With LC-ωPBE-D3(BJ)/SMD//B3LYP-D4, we obtain for the aqueous oxidation of the Cd-Te bond of Cd(OH)(H2O)2-TeH (a cluster model of CdTe) by H2O2 (3 further explicit waters, etchant at 1 mol/L, multistep oxidation) (remark: this method missed its lab check; a structure keeps a stray imaginary mode; includes the metal's uptake of water; the metal may hold too few waters) a Gibbs energy of the sixth intermediate relative to the separated reactants (with the bond whole and a new group other than water on the metal after the oxidant has split, 25 °C) of -186.1 kJ/mol, a Gibbs energy of the seventh transition state relative to the separated reactants (Cd-O forms and Cd-Te breaks, 25 °C) of -153.4 kJ/mol and a G_rel of the product complex (25 °C, reference: infinitely separated reactants) of -170.6 kJ/mol.